Calculated properties

DFT (r2SCAN) predicts that the lanthanum yttrium germanide LaYGe [No. 139] has a m(La) of 0.25 Bohr magnetons, a m(Y) of 0.16 Bohr magnetons and a m(Ge) of -0.05 Bohr magnetons.